{"compound": "WMoSe2Te2", "space_group": "#187", "system": "+1% (0001) biaxial strain, out-of-plane dimension fixed", "method": "LDA", "remark": "doubtful", "directional harmonic mean hole mass ⟨1/m_h*⟩⁻¹ [mₑ]": 0.973}
{"compound": "In2GaAlN4", "space_group": "#156", "system": "pressure: 3 GPa", "method": "PET-OMat-S (machine-learned potential)", "cell volume per atom [A^3/atom]": 13.3}
{"compound": "mercuric telluride", "space_group": "#216", "method": "PBEsol", "volumetric mass density [g/cm^3]": 7.875, "average nearest-neighbor distance [Å]": 2.822, "length of lattice vector a [Å]": 6.517, "minimum nearest-neighbour distance for Hg [Å]": 2.822, "experimental value": "density = 8.08 g/cm³ (zincblende), a = 6.43 Å (zincblende, 298 K)"}
{"compound": "Al4PAs3", "space_group": "#25", "system": "+3% isotropic strain within the (001) plane", "method": "PBEsol", "remark": "without LO-TO splitting", "top zone-centre optical mode [cm-1]": 398}
{"compound": "chromium oxybromide", "system": "two-dimensional crystal", "method": "PBE+U", "electron affinity χ [eV]": 5.11}
{"compound": "LuGa3O6", "space_group": "Cm", "system": "+2.4% biaxial strain in the (010) plane", "method": "PBE+D3(BJ)", "remark": "doubtful", "directional harmonic mean hole mass ⟨1/m_h*⟩⁻¹ [mₑ]": 0.969}
{"compound": "cubic perovskite CaNbO3", "space_group": "Pm-3m", "method": "MACE-MPA-0 (machine-learned potential)", "cell volume per atom [A^3/atom]": 13.2}
{"compound": "6H-zinc sulphide", "space_group": "#186", "system": "+1.6% isotropic strain within the (0001) plane", "method": "PBEsol", "lattice strain perpendicular to the (0001) planes [%]": -1.019}
{"compound": "PbS2O5", "space_group": "#14", "system": "+1% isotropic strain within the (001) plane", "method": "PBEsol", "longest Pb–neighbour distance in the first coordination sphere [Å]": 3.178, "lattice strain perpendicular to the (001) planes [%]": -0.227}
{"compound": "Ca2SbI", "space_group": "P3m1", "method": "PBE", "cell volume per atom [A^3/atom]": 39.6}
{"compound": "WMoN2", "space_group": "#164", "system": "pressure: 4 GPa", "method": "r²SCAN", "cell volume per atom [A^3/atom]": 10.0}
{"compound": "GeSi3O8", "space_group": "#5", "method": "LDA", "theoretical smallest direct gap [eV]": 4.476}
{"compound": "lutetium trifluoride", "space_group": "#164", "system": "pressure: 4 GPa", "method": "HSE06@PBE", "theoretical VBM–CBM gap [eV]": 10.09}
{"compound": "Ag4SeTe", "space_group": "#7", "method": "r²SCAN", "shortest center-to-vertex distance in the Te coordination polyhedron [Å]": 2.772, "longest Te–neighbour distance in the first coordination sphere [Å]": 3.203}
{"compound": "HfZrSi2O8", "space_group": "Amm2", "method": "r²SCAN", "remark": "doubtful: it includes the strain energy of another functional's geometry", "formation energy [eV atom⁻¹]": -2.90}
{"compound": "Mo2GaC MAX phase", "space_group": "P63/mmc", "system": "+0.75% biaxial strain in the (0001) plane", "method": "PBE", "density of states within about 0.2 eV of the Fermi energy [states/eV per atom]": 0.562}